We ran HSE06-D3(BJ)//r²SCAN+rVV10 on MoCl5 adsorbed on HfO₂ (amorphous, 6.7 surface F per nm²) (lateral cell area: 1.19 nm²) (remark: not checked against measurements; one patch of a glass that a learned potential made; the slab has a lower form) and found that its ΔE_ads for the molecularly adsorbed state (negative = stable) is -1.88 eV.
When the reaction O-[C3H9Si]* + AlHMe2 → O-AlHMe* + [C3H9Si]Me (AlHMe2 = hydridodimethylaluminium) at a full inhibitor layer of (dimethylamino)trimethylsilane (bound by SiMe3(NMe2) + H* → SiC3H9* + C2H7N; 2.8 per nm²), less one molecule per cell, on amorphous SiO2 with 4.1 OH per nm² (1.45 nm² cell, gas at 10 Pa) is calculated with transition-state theory on rev-vdW-DF2//r²SCAN+rVV10 (remark: not checked against measurements; one patch of a glass that a learned potential made; the slab has a lower form; with estimated vibrations), the decadic logarithm of the rate coefficient in s⁻¹ for reaction out of the adsorbed state at 250 °C is -3.1.
When the reaction Hf(MeCp)2Me2 → C14H19Hf* + H* (by C-H scission, with the H going to the surface's N; Hf(MeCp)2Me2 = dimethylbis(methylcyclopentadienyl)hafnium) on bare TiN(100) (1.78 nm² cell) is calculated with r²SCAN+rVV10, the Bader charge of the reacting Ti atom at the transition state is 1.86 e, the Bader charge of the reacting N atom at the transition state is -1.74 e, the Bader charge of the reacting C atom at the transition state is -0.50 e and the Bader charge of the reacting H atom at the transition state is 0.34 e.
We ran transition-state theory on optB88-vdW//r²SCAN+rVV10 on the reaction HfCp2Me2 → HfC11H13* + CH3* (HfCp2Me2 = bis(cyclopentadienyl)dimethylhafnium) at a full inhibitor layer of acetic acid (bound by AcOH → C2H3O2* + ½ H2; 6.7 per nm²), less one molecule per cell, on clean Cu(111) (at a gas pressure of 10 Pa, in a 1.48 nm² simulation cell) (remark: not checked against measurements; an unconfirmed saddle; the inhibitors move aside, over an unknown barrier; with estimated vibrations) and found that its decadic logarithm of the rate coefficient in s⁻¹ for reaction out of the adsorbed state at 250 °C is -4.6.
When the reaction MoO2Cl2 → MoOCl2* + O* on O-precovered W(110) (θ = 0.5 ML, threefold hollows, 2×1 structure) (lateral cell area: 1.13 nm²) is calculated with r²SCAN+rVV10 (remark: a structure isn't fully relaxed), the Bader charge of the reacting W atom at the transition state is 0.67 e and the Bader charge of the reacting Mo atom at the transition state is 2.00 e.
We ran transition-state theory on optB88-vdW//r²SCAN+rVV10 on MoO2Cl2 adsorbed on a full inhibitor layer of (dimethylamino)trimethylsilane (bound by SiMe3(NMe2) → SiC3H9* + C2H6N*; 1.1 per nm²) on 0.25 ML O(hcp)/Ru(0001) in the (2×2) phase (lateral cell area: 1.76 nm²) (remark: not checked against measurements; the inhibitors move aside, over an unknown barrier; with estimated vibrations) and found that its Arrhenius activation energy E_a,des for desorption of the intact molecule, T = 400 °C is 1.22 eV, its log10 of the rate constant for non-dissociative desorption in s⁻¹ at 250 °C is 5.4, its log10 of the rate constant for non-dissociative desorption in s⁻¹ at 400 °C is 8.0 and its log10 of the rate constant for non-dissociative desorption in s⁻¹ at 550 °C is 9.7.
When the reaction Hf(NMe2)4 → HfC6H18N3* + C2H6N* (Hf(NMe2)4 = tetrakis(dimethylamido)hafnium) at a full inhibitor layer of butanethiol (bound by BuSH → C4H9S* + ½ H2; 5.0 per nm²), less one molecule per cell, on Mo(110), with half a layer of O in threefold hollows (2×1) (1.82 nm² cell, gas at 10 Pa) is calculated with transition-state theory on optB88-vdW//r²SCAN+rVV10 (remark: not checked against measurements; from a constrained structure, not a true saddle; the inhibitors move aside, over an unknown barrier; the reference layer relaxed to a lower form; with estimated vibrations), the decadic logarithm of the rate coefficient in s⁻¹ for reaction out of the adsorbed state at 250 °C is -21.6.